Simulation summary

Formula; Space group; Method; Remark; Bulk modulus K [GPa]
tetragonal MgHfZrAg; P4mm; GGA-PBEsol; -; 83
tetragonal K2NaVO8; I-42m; MACE-MPA-0 (machine-learned potential); doubtful: it relaxed to a cell whose proportions differ from the given one's by over 8%; 38